Formula  Symmetry  Case  Theory  Result
Sn3In  Pm-3m  -  PBE  density 6.995 g/cm³; mean distance to the nearest neighbour 3.406 Å; lattice constant a 4.817 Å; mean distance from the Sn site to its 12 nearest neighbours 3.406 Å
TiAlO3  R3c  +1% uniaxial strain along [1-100]  PBEsol  lattice constant a 4.995 Å; lattice constant c 13.32 Å; density 4.286 g/cm³; mean distance to the nearest neighbour 1.900 Å; shortest distance from Ti to its first shell of neighbours 2.003 Å; longest distance from Ti to its first shell of neighbours 2.088 Å